DFT results

r2SCAN run on cubic copper (space group Fm-3m), Mn_Cu–Mn_Cu defect pair, AFM pair configuration, d = 2.58 Å vs 2.53 Å on the ideal lattice, 4 host neighbors in common, 108-site cell (remark: not checked against measurements) finished: energy of another magnetic state above this one, with parallel moments = 0.123 eV